Simulation summary

compound & space group & system & theory & remark & result \\
\hline
wurtzite GaN with Zn on 8.33% of the cation sites and Ti on 8.33% of the cation sites & - & (0001) film at -2% biaxial strain, one quasi-random Ga40Zn4Ti4N48 cell & r2SCAN+rVV10 & this method missed its lab check & electronic dielectric constant in the basal plane 5.65; ε∞,∥ 6.09 \\
SiMe3(OMe) adsorbed on 4H-SiC(0001), with one OH on each top Si atom & - & coverage 1.02 × 10¹⁴ cm⁻², molecular state & r2SCAN+rVV10 & an idealized termination & adsorbate charge state from Bader charge analysis (net charge, electron gain negative) 0.03 e; vacuum energy level shift on adsorption -0.44 eV \\
orthorhombic Hf0.5Zr0.5O2 between TiN(111) electrodes & - & Ti atom (bonded to 3 N at 2.05 to 2.14 Å, 1 O at 2.19 Å and 1 Hf at 3.46 Å; in the electrode's outer plane that the polarization points away from) in a stack & LAK ΔSCF on r2SCAN geometries & atoms' shifts narrowly missed their lab check; one small model of the interface; the stack's own moments are left out & Fermi-level-referenced Ti 2p3/2 binding energy (calibrated with one measured line) 454.58 eV; shift in Ti 2p binding energy from its average over the electrode's interior titanium atoms -0.40 eV \\
polar orthorhombic (Pca21) HfO2 with La on 3.12% of the cation sites, Gd on 3.12% of the cation sites and compensating vacancies on 1.56% of the O sites & - & stress-free, one quasi-random Hf30LaGdO63 cell, uniform polarization reversal through the tetragonal structure & r2SCAN+rVV10 & this method missed its lab check; the tetragonal structure is distorted; real films switch at far lower fields & intrinsic coercive field for forward switching, from the steepest slope of the energy path 17.4 MV/cm; Ec (intrinsic, max. path slope, backward) 12.4 MV/cm \\
titanium aluminide & No. 123 & titanium atoms randomly occupying aluminum lattice sites, concentration 24% on the aluminum sublattice, 11.8 per 100 sites overall, frozen ions, orientationally averaged & PBEsol + Kubo-Greenwood & not checked against measurements & residual (zero-temperature) resistivity 123 μΩ cm; ρ_res/c (c = defect concentration) 10 μΩ cm per % of sites \\
bare a-Al2O3 & - & MoF6 adsorbed, simulation cell cross-section 1.11 nm² & r2SCAN+rVV10 & one patch of a glass that a learned potential made; the adsorbed molecule has a nearly broken bond & dipole moment change per cell upon adsorption (positive end outward = positive) -0.19 e Å; ZPVE contribution to the adsorption energy 0.06 eV; harmonic adsorption entropy at 250 °C and 1 bar -191 J/(mol K) \\
the gas-phase reaction RhCp(CO)(PEt3) → RhCp(CO) + PEt3 & - & - & PBE0-D3(BJ) & not checked against measurements; a ground state's spin is unsure & reaction enthalpy for bond cleavage at 298 K 267.2 kJ/mol; entropy change of the reaction at 298 K and 1 bar 195 J/(mol K) \\
gas-phase dissociative ionization e⁻ + GaMe(OH)2 → Ga(OH)2 + CH3⁺ + 2 e⁻ & - & - & ωB97M-V//ωB97X-D3(BJ) & not checked against measurements & thermochemical onset at 0 K 12.98 eV \\
interstitial O in a stack of monoclinic HfO2(001) between Ti3AlC(001) electrodes & - & 4.1 Å inside the electrode from interface 1, 7.5×10¹³ per cm² & r2SCAN meta-GGA & one site in one model; not checked against measurements & ΔEf at the gate-electrode Fermi level, O2 molecules as reference -4.16 eV \\
one substitutional hafnium atom on the molybdenum sublattice 1.2 Å below the hexagonal MoSi2(10-11) surface terminated by silicon & - & - & RPBE on rescaled rev-vdW-DF2 geometries & the same calculation in rev-vdW-DF2 missed its lab check on pure metals & substitution energy E_sub (Hf on the Mo site, elemental solid reference states) -0.11 eV; segregation energy E_seg with respect to the same type of site at a depth of 4.6 Å (negative if this site is favoured) -0.42 eV \\
GaAs (F-43m) with Se on 3.12% of the As sites (6.9×10²⁰ cm⁻³) & - & periodic array of neutral dopants, at the undoped r2SCAN lattice, no spin-orbit coupling & HSE06 on r2SCAN geometries & not checked against measurements & number of conduction-band electrons per donor 1; calculated host Eg without dopants 1.304 eV \\
(010)-oriented 180° domain boundary in polar orthorhombic Hf0.5Zr0.5O2, space group Pca2_1 & - & with the tetragonal pattern reversed and the polar layers in register, which is locally Pbca, cations ordered in planes that alternate along c, at -3% biaxial strain across the polar axis & r2SCAN+rVV10 & not checked against measurements & wall energy -90.6 mJ/m²; areal energy barrier for the whole domain wall to move by one step, oxygen not leaving its cation tetrahedron 423.4 mJ/m²; field needed for barrier-free propagation of the wall as a whole at T = 0 K (oxygen stays in the same cation tetrahedron) 25 MV/cm; change in polarization across the wall, with oxygen staying in its cation tetrahedron 127.5 μC cm⁻²; dilation across the domain wall -4 pm \\